DFT results

| Formula | Case | Theory | Remark | ⁹¹Zr dipolar hyperfine term T (A∥ = a_iso + 2T) [MHz] |
|---|---|---|---|---|
| monoclinic ZrO2 | Pb incorporated on the Zr sublattice, charge +1, spin 1/2, about C1 symmetry, nucleus: Zr with 7 O at 2.06 to 2.28 Å, 2.13 Å from the atom with the most spin | r²SCAN on HSE06 geometries | the isotropic part lacks core polarization; in a test radical the isotropic part was over 25% off the all-electron value | 0.35 |